DFT results

r²SCAN+rVV10 gives the removal of one surface atom as SiH3(g) on Si(111)-H surface with 5.2 nm⁻² of additional adsorbed H on top of one H per top Si atom (1.15 nm^2 surface supercell) (remark: not checked against measurements; a rebuilt layer, which a real surface needn't reach; an upper bound) an energy of removal at the most favourable site found, using surface ligands where any are needed of 3.03 eV.